First-principles data

Q: What does RPBE//rev-vdW-DF2 give for SiCl adsorbed on Si-terminated PtSi(011) (axes b < a < c) (remark: the same calculation in rev-vdW-DF2 missed its lab check; some starts fell apart, so it may be short-lived)?
A: The formation energy (gas-phase references: SiH4, HCl, H2) is -0.71 eV.

Q: What does DFT (r2SCAN) give for dissolved Sn in MoSi2 (I4/mmm) (rich limits set by the pure elements or spontaneous vacancies, ignoring other compounds) (remark: this method missed its lab check; may not be converged with the cell's size; this route is in doubt)?
A: The Mo-rich equilibrium activation enthalpy of diffusion via V_Si, with its most stable site as the zero of energy is 2.01 eV and the Si-rich equilibrium activation enthalpy of diffusion via V_Si, with its most stable site as the zero of energy is 2.71 eV.

Task: estimate the r2SCAN+rVV10 result for the etch step F2(g) → F (on a further Si and a further Si) + F (on the site's neighbour Si), with the surface's Si-Si parted (the first reaction of F2 near the Si-Si dimer bond of (*O)2(*SiF)SiF; O inserted in two of its back bonds) on Si(100)-(2×1), with one F on each dimer atom (1.18 nm² cell).
Answer: TS bond distance of the F–F bond cleaved in the reaction 1.43 Å

Q: What does optB88-vdW//rev-vdW-DF2 give for N-precovered Mo(110) (10.7 N per nm²) with adsorbed MoI (surface cell area 1.12 nm²) (remark: the same calculation in rev-vdW-DF2 missed its lab check on clean surfaces; the layer rearranges into a lower form than its reference)?
A: The ΔE_f (vs. Mo(s), HI(g), H2(g)) is -2.31 eV.

Task: estimate the r2SCAN-D4//ωB97X-D3(BJ) result for gaseous CH2SiH3 (name: silylmethyl radical) (remark: not checked against measurements).
Answer: ionization energy without geometry relaxation 9.49 eV, adiabatic ionization energy (rearranged cation) 7.15 eV, electron affinity at the fixed neutral geometry 0.54 eV and E(neutral) − E(anion) at the anion's equilibrium geometry 1.12 eV

Q: What does HSE06 on r2SCAN geometries give for a Zn atom (neighbours O at 1.93, 1.93, 2.02 and 2.06 Å; nearest metal Ga at 2.85 Å; 5.6 Å from the defect) at an O vacancy (charge +1; the missing O was bonded to 1 Ga and 3 Zn; nearest metals Ga at 1.6 Å, Zn at 2.3 Å, Zn at 2.4 Å, Zn at 2.5 Å and Ga at 3.5 Å) in amorphous Ga-Zn oxide (Ga:Zn = 1:2) (remark: a learned potential made the glass; this form is never the stable one in HSE06)?
A: The s-orbital spin population in the atom's PAW sphere is 0.002 electrons, the atomic p spin population (PAW sphere) is 0.002 electrons and the net spin of d character in the atom's projector augmented-wave sphere is 0.001 electrons.

Task: estimate the DFT (r2SCAN) result for boron incorporated on the silicon sublattice complexed with magnesium incorporated on the silicon sublattice (B_{Si}–Mg_{Si}) in alpha-quartz SiO2 (P3221) (charge 0, C1 symmetry, atom: the defect's O, with 1 O and 1 Si as neighbours).
Answer: on-site force constant along the stiffest axis (all other atoms fixed) 40.4 eV/Å², self-force constant along the middle principal axis with the rest of the lattice frozen 21.2 eV/Å² and smallest eigenvalue of the on-site force-constant matrix with all other atoms held fixed 2.98 eV/Å²

Task: estimate the LAK on r2SCAN geometries result for a Zn atom (neighbours O at 1.98, 1.99 and 2.01 Å; H at 1.73 Å; nearest metal Ga at 3.13 Å; 1.73 Å from the defect) at interstitial H (charge -1; as H on metal; nearest metals Zn at 1.7 Å, Zn at 1.8 Å, Zn at 3.5 Å, Ga at 3.6 Å and In at 3.7 Å) in low-density amorphous InGaZnO4 (5.24 g/cm³) (remark: such values missed their lab check; a learned potential made the glass; usually not the lowest form at this charge; includes a lasting rearrangement of the glass).
Answer: electric quadrupole interaction constant C_Q(⁶⁷Zn) -8.6 MHz and electric field gradient asymmetry parameter 0.21

Q: What does PBEsol on rescaled r2SCAN geometries give for decohesion between adjacent (01-12) planes in SiC (P63mc) (polytype 4H, one plane's atoms split between the two cleavage faces, C termination on each) (remark: not checked against measurements; may depend on the slab's thickness)?
A: The relaxed work of separation W_sep in the 1×1 surface cell (both surfaces combined) is 6.71 J/m2.

Task: estimate the PBE0-D3(BJ)//ωB97X-D3(BJ) result for the dissociation of an isolated MgBr(OH) molecule into Mg(OH) and Br⁻ upon capture of a free electron (remark: not checked against measurements).
Answer: thermochemical onset at 0 K 0.82 eV

Q: What does HSE06 on r2SCAN geometries give for 3C-SiC (F-43m) with Te on 3.12% of the C sites (1.5×10²¹ cm⁻³) (periodic array of neutral dopants, at the undoped r2SCAN lattice, no spin-orbit coupling) (remark: not checked against measurements; the mass is rough, as the band is strongly mixed)?
A: The doped-to-undoped band velocity ratio at the Fermi surface, corrected for supercell band folding is 1.04.

Task: estimate the DFT (r2SCAN) result for the fcc Cu(111) / 7.5 Cl atoms per nm² / fcc Cu(111) junction (listed from the bottom up, close-packed rows parallel, the two leads aligned) (remark: an idealized interface).
Answer: areal Bader charge density of the Cl -4.4 e/nm²

Task: estimate the PBEsol + Boltzmann transport with a constant mean free path result for Ca2Pd3Sb4 (I4/mmm) (r2SCAN-relaxed structure) (remark: the same calculation in r2SCAN missed its lab check; a component's sign depends on the scattering that is assumed; may not be converged; so anisotropic that a polycrystal's value can lie far from the mean).
Answer: ordinary Hall effect (OHE) coefficient in a weak a-axis magnetic field at 295 K (negative for electrons) 2.45 ×10⁻¹⁰ m³/C, ordinary weak-field Hall coefficient at 295 K with the field along the c axis (negative for electron-like carriers) 1.46 ×10⁻¹⁰ m³/C and directionally averaged low-field Hall coefficient R_0 at T = 295 K 2.12 ×10⁻¹⁰ m³/C

Task: estimate the hybrid DFT (HSE06) result for a Si dangling bond (backed by three Si, a model of the Pb1 centre) near the interface of SiO2 on Si(001), model 3 (1.1 Å from interface 1 on the Si side) (remark: one site in one model; this method missed its lab check).
Answer: A_iso(29Si) of the atom with the highest spin population, q = 0 -316.3 MHz

Q: What does DFT (r2SCAN) give for an O atom (bonded to 2 In and 1 Ga; 3.36 Å from the defect) at an O vacancy (charge 0; the missing O was bonded to 1 In, 1 Ga and 1 Zn; nearest metals Ga at 1.6 Å, Zn at 1.6 Å, In at 2.0 Å, In at 3.5 Å and Ga at 3.6 Å) in amorphous In-Ga-Zn oxide (In:Ga:Zn = 2:1:2) (remark: not checked against measurements; a learned potential made the glass; with the core hole its sign may differ)?
A: The initial-state O 1s binding energy relative to the average for oxygen in the defect-free film is -0.41 eV and the O 1s binding energy shift without final-state effects, relative to the same atom in the absence of the defect is 0.05 eV.

Q: What does RPBE ΔSCF on r2SCAN+rVV10 geometries give for a C atom (bonded to H, 2 C and Ru; one of 6 alike) of intact adsorbed RuCp2 on bare Ir(111) (coverage 0.98 per nm²) (remark: not checked against measurements; partly dissociated, with a bond stretched by over 18%; at best metastable, as a reacted form is lower)?
A: The C 1s core-level shift relative to C bonded to H, 2 C and Ru in gas-phase RuCp2 (adsorbate-free surface's work function added) is -0.33 eV.

Task: estimate the r2SCAN+rVV10 result for a freestanding (001)-oriented HfO2 thin film 6 cation layers thick, cut from the ferroelectric orthorhombic Pca2_1 phase (polar axis ∥ c, 2 (O → 2 F)/26 Å² on each face, +/− faces defined by as-cut P) (remark: not checked against measurements; the film left that phase as it relaxed, and what it became depends on the search).
Answer: layer-resolved ECoN, cation layer 1 from the positive (P+) polar surface 6.9, layer-resolved ECoN, cation layer 2 from the positive (P+) polar surface 6.8, layer-resolved ECoN, cation layer 3 from the positive (P+) polar surface 6.8, layer-resolved ECoN, cation layer 4 from the positive (P+) polar surface 6.8, layer-resolved ECoN, cation layer 5 from the positive (P+) polar surface 6.8 and layer-resolved ECoN, cation layer 6 from the positive (P+) polar surface 6.9

Task: estimate the one-shot HSE06 on r2SCAN+rVV10 orbitals and geometries result for a free-standing (010) slab of monoclinic (P21/c) ZrO2 with 6 cation layers (double-sided NH3 adsorption, 2 per side per 27 Å² cell) (remark: this method missed its lab check; sensitive to the arrangement of H; the k-mesh can miss a band edge).
Answer: mean bulk-based ionization potential (IP) of the top and bottom surfaces 5.55 eV

Q: What does DD-RSH-CAM give for substitutional iodine (I_{Ge}) in Ge (remark: an unsure finite-size correction; this method missed its lab check on levels)?
A: The ZPL for capture of a valence-band hole (initial charge state 0) is 0.50 eV.

Task: estimate the r2SCAN+rVV10 result for a twofold-coordinated O with a dangling bond (bonded to two Al) near the a-Al2O3/monolayer-WSe2 interface (1.3 Å into the amorphous Al2O3 from interface 1, Fermi level at the VBM of monolayer WSe2, against H2 molecules) (remark: one site in one model; not checked against measurements).
Answer: defect formation energy from the H-passivated site, charge state -1 1.53 eV

Task: estimate the transition-state theory on optB88-vdW//r2SCAN+rVV10 (no better than guessing on published processes) result for the initial uptake of tetrakis(dimethylamido)hafnium after the inhibitor acetylacetone (enol) (100 Pa; a full layer wherever it stays) on clean Mo(110) vs. amorphous HfO2 with 6.7 OH/nm² (P_prec = 10 Pa) (remark: r2SCAN+rVV10 missed its lab check on sticking probabilities; first steps on ideal surfaces, not a film's selectivity; one patch of a glass that a learned potential made; the limits are for a further step that takes 1 s or no time; this approach missed its lab check on selectivity; uptake on HfO2 may be too low; uptake on Mo(110) may be too high).
Answer: lower limit of log10 of the uptake-rate ratio Mo(110)/HfO2 at 150 °C -13.1, lower limit of log10 of the uptake-rate ratio Mo(110)/HfO2 at 250 °C -10.5, lower limit of log10 of the uptake-rate ratio Mo(110)/HfO2 at 350 °C -8.8, upper end of the range of log10(rate on Mo(110) / rate on HfO2) for uptake at 150 °C -7.0, upper end of the range of log10(rate on Mo(110) / rate on HfO2) for uptake at 250 °C -2.8 and upper end of the range of log10(rate on Mo(110) / rate on HfO2) for uptake at 350 °C -1.6

Q: What does ωB97M-V/C-PCM//B3LYP-D4 with no outer waters give for ligand substitution in aqueous medium ([Zr(OH)4(H2O)2] + C2H6O2 ⇄ [Zr(C2H5O2)(OH)3(H2O)] + 2 H2O) (ligand, in any protonation state: ethylene glycol) (remark: not checked against measurements, and ωB97M-V/SMD's mean absolute error on binding constants is 8.1 log units)?
A: The log10 equilibrium constant (25 °C) is 0.8.

Task: estimate the r2SCAN on HSE06 geometries result for oxygen incorporated on the nitrogen sublattice complexed with the nitrogen vacancy (O_{N}–V_{N}) in beta-Si3N4 (P63/m) (charge -1, spin 1/2, on the N site with 3 Si at a mean 1.73 Å and the N site with 3 Si at a mean 1.74 Å, about Cs symmetry, nucleus: Si with 3 N at 1.73 to 1.78 Å and 1 Si at 2.33 Å, 2.33 Å from the atom with the most spin, mean of 2 alike).
Answer: site spin magnetisation (Voronoi-cell integration) 0.034 electrons

Task: estimate the RPBE//rev-vdW-DF2 result for the reaction 25/8 IrSi(s) + IrCl(CO)3(g) → 11/8 Ir3Si(s) + 3/2 SiO2(s) + 3 C(s) + 1/4 SiCl4(g) (remark: this method missed its lab check, putting depositions too far uphill).
Answer: electronic energy of reaction -5.47 eV, reaction free energy at 200 °C with each gas at 1 bar -4.04 eV, reaction free energy at 300 °C with each gas at 1 bar -3.76 eV and reaction free energy at 400 °C with each gas at 1 bar -3.48 eV

Q: What does HSE06 ΔSCF on r2SCAN geometries give for Sb on Zn's site in wurtzite ZnO (P63mc) (charge +1, atom: Zn with 4 O at 1.95 to 2.08 Å, 3.5 Å from the defect) (remark: such values missed their lab check, which had only other elements)?
A: The Zn 2p core-level binding energy shift from the defect-free crystal is 0.69 eV.

Q: What does rev-vdW-DF2 give for an adatom of Y on free-standing monolayer 2H-MoSe2 (remark: the same atoms are lower as another defect; such values missed their lab check)?
A: The (+1/0) defect level above the top of the valence band is 0.83 eV, the (+1/0) defect level below the bottom of the conduction band is 0.66 eV, the (+1/0) charge transition level relative to the vacuum level is -4.70 eV, the (0/−1) defect level above the top of the valence band is 1.70 eV, the (0/−1) defect level below the bottom of the conduction band is -0.21 eV and the (0/-1) charge transition level relative to the vacuum level is -3.83 eV.

Task: estimate the r2SCAN on HSE06 geometries result for oxygen incorporated on the nitrogen sublattice complexed with the gallium vacancy (O_{N}–V_{Ga}) in GaN (charge +1, spin 3/2, about Cs symmetry, nucleus: Ga with 4 N at 1.93 to 1.95 Å, 1.93 Å from the atom with the most spin) (remark: a state with opposed spins is lower; the ground state is unsure).
Answer: ⁶⁹Ga quadrupole coupling constant 11.4 MHz and site spin magnetisation (Voronoi-cell integration) -0.006 electrons

Task: estimate the rev-vdW-DF2 result for Rh(CH3C(O)CHC(CH2)O)(acac) adsorbed on Si-terminated MnP-type RhSi(011) (axes b < a < c) (acac: acetylacetonate).
Answer: longest C–O bond in the adsorbed species 1.34 Å

Task: estimate the r2SCAN-D4//PBE0-D3(BJ) result for the gas-phase reaction Hf(NMe2)3(NSi2H6) → Hf(NMe2)3 + NSi2H6 (NSi2H6: disilylamido) (remark: not checked against measurements).
Answer: bond dissociation enthalpy (BDE) at 298 K 464.3 kJ/mol

Task: estimate the DD-PBE0 on HSE06 geometries result for the indium vacancy (V_{In}) in InP (charge 0, spin 1/2, about Cs symmetry, nucleus: P with 4 In at 2.54 to 2.62 Å, 6.15 Å from the atom with the most spin, mean of 2 alike) (remark: a lower, rearranged state exists; the state is in doubt).
Answer: site spin magnetisation (Voronoi-cell integration) 0.033 electrons

Task: estimate the HSE06 on r2SCAN+rVV10 geometries result for monoclinic (P21/c) ZrO2 with Be on 3.12% of the cation sites and compensating vacancies on 1.56% of the O sites (clamped to the polar phase's (001) plane at -2% biaxial strain, in its own lowest orientation, one quasi-random Zr31BeO63 cell) (remark: not checked against measurements).
Answer: calculated bandgap energy (counting any defect levels) 5.2 eV

Q: What does r2SCAN+rVV10 give for wurtzite Al0.83Sc0.17N doped with 12.5% Y on the cation sites (zero external stress, random alloy modelled by one Al34Sc8Y6N48 SQS) (remark: this method missed its lab check)?
A: The electromechanical coupling factor kt² is 16.5 %.